r2SCAN+SOC gives ordered Sn0.6Ge0.4 (Imm2) (at p = 2 GPa) a DOS within ~0.2 eV of E_F of 0.053 states/eV per atom.